DFT (r2SCAN) predicts that an interstitial Re atom (Reᵢ) in WSi₂ (I4/mmm) has a Re magnetic moment of 0 Bohr magnetons, a defect relaxation volume of 27.5 Å³, a d_min(Re-Si) of 2.30 Å and a d_min(Re-W) of 2.53 Å.